We ran r2SCAN+rVV10 on Ba(OH)At in Pnma and found that its mean atomic volume is 25.9 Å³ per atom.